Computed values

Compound & System & Functional & Remark & Energy relative to 0.5 perovskite SrTiO3 + 0.5 perovskite CaHfO3 [meV per formula unit] \\
\hline
a (001) superlattice of perovskite SrTiO3 and CaHfO3 & 1 and 1 cation planes in turn, stress-free & LDA & not checked against measurements & 141.8 \\